DFT results

amorphous Si3N4 with surface densities of 4.3 NH2 and 4.3 NH per nm², reaction N-H* + Ru(C6H6)(chd) → N-Ru(C6H6)(chd·H)* (Ru(C6H6)(chd) = (benzene)(1,3-cyclohexadiene)ruthenium), 1.16 nm² cell by rev-vdW-DF2//r2SCAN+rVV10 (remark: not checked against measurements; its edge-sharing tetrahedra may be unusually reactive; one patch of a glass that a learned potential made; other bonds change too; the slab has a lower form) → ΔE, separated reactants → adsorbed products 0.13 eV
CH3C(CH2)NCH(ads) → CH3C(CH)NCH(ads) + H(ads) on Si-terminated CoSi2(111) by r2SCAN+rVV10//rev-vdW-DF2 (remark: not checked against measurements) → ΔE_r (each adsorbed species calculated separately) -0.27 eV